PBEsol predicts that the (001) surface of Li2AgSn2 in I41/amd (5.0 Å film) has a density of states within about 0.2 eV of the Fermi level of 0.643 states/eV per atom.